First-principles data

## α-cristobalite SiO2(101) with 4.9 single silanols per nm², band of the bend of OH bonded to Hf (mixed with the bend of OH bonded to Hf and Si; one mode per cell) at the reacting site after the step Hf-O-H* + SiCl4 → Hf-O-SiCl3* + HCl (earlier: HfCl4 binds at O-H and loses Cl as HCl, then H2O replaces the grafted group's Cl with OH, releasing HCl (three times)), 1.6 nm² cell
rev-vdW-DF2 results
remark: not checked against measurements; the product may have lower forms; less sure, as it couples to atoms that were held
surface-normal component of the infrared intensity per cell: 7.7 km/mol